Computed values

formula & space group & case & method & calculated smallest direct gap [eV] \\
\hline
cubic LiCs$_2$SbI$_6$ & #225 & (001) plane strained biaxially by +1.5% & DFT (LDA) & 2.109 \\